{"compound": "LiCu₃TiTe₄", "space_group": "P-43m", "method": "r²SCAN", "bulk modulus K [GPa]": 41}
{"compound": "ZnFe₂O₄", "space_group": "R-3", "method": "r2SCAN+U", "remark": "with most of the surface rearranged", "area-averaged γ of the equilibrium crystal shape (ECS) [J/m^2]": 1.14, "Wulff area ratio A_{hkl}/A_total for the dominant form [%]": 37, "flatness of the minimum-surface-energy crystal shape": 1, "elongation of the Wulff shape": 1.23, "sphericity (Wulff construction)": 0.94, "E_f of a 5 nm nanoparticle [eV/atom]": -1.533}